Crystal; System; Theory; Remark; ⁷¹Ga quadrupole coupling C_Q (eQV_zz/h) [MHz]
Ga-Zn-O in the amorphous phase (Ga:Zn at. ratio 5:1); "Ga atom (bonded to 4 O; 3.84 Å from the defect) at an O vacancy with one H 2.4 Å away (charge -1; as H on metal; the missing O was bonded to 2 Ga and 1 Zn; the metals nearest to the vacant site are Ga at 1.5 Å, Zn at 1.7 Å, Ga at 2.1 Å, Ga at 2.6 Å and Ga at 2.9 Å)"; HSE06 on r2SCAN geometries; "such values missed their lab check; a learned potential made the glass; metals trap two of the electrons"; -12.5
amorphous multicomponent oxide with In, Ga and Zn cations in a mole ratio of 2:3:1; "Ga atom (bonded to 4 O; 3.83 Å from the defect) at interstitial H (charge -1; as H on metal; nearest metals Ga at 1.9 Å, In at 1.9 Å, Ga at 3.0 Å, Ga at 3.2 Å and Ga at 3.3 Å)"; HSE06 on r2SCAN geometries; "such values missed their lab check; a learned potential made the glass; usually not the lowest form at this charge"; 9.4